Crystal & Symmetry & Theory & Bulk modulus [GPa] \\
\hline
Na5AuO2Te & P4/mmm & PET-OMAD-S (machine-learned potential) & 33 \\
CaTc2O8 & P-3m1 & PET-OMat-S+D3(BJ) (machine-learned potential) & 24 \\
monoclinic Ag$_5$Pt$_2$ & #12 & PET-OMat-S (machine-learned potential) & 121 \\
trigonal PtSn$_2$S$_3$Se$_3$ & #156 & PET-OMat-S+D3(BJ) (machine-learned potential) & 45 \\
LuMgPO & R-3m & DFT-PBEsol & 95 \\
cubic Zr$_4$CO$_3$ & #221 & DFT-HSE06 & 236 \\
orthorhombic Fe$_3$Ru$_3$TiHf$_2$Si$_3$ & #44 & SevenNet-0 (machine-learned potential) & 202 \\
cubic ZnRuZrSc & #216 & MACE-MPA-0 (machine-learned potential) & 119 \\
InAl2P2Sb & I-4m2 & DFT-PBEsol & 67 \\
orthorhombic PtMo$_3$Nb$_2$Ta$_2$ & #47 & HSEsol & 259 \\
monoclinic Sr$_2$ZnPbS$_4$ & P2/m, #10 & PET-OMAD-S (machine-learned potential) & 46 \\
monoclinic ordered CuAlSe$_{1.5}$S$_{0.5}$ & #5 & DFT-PBEsol & 77 \\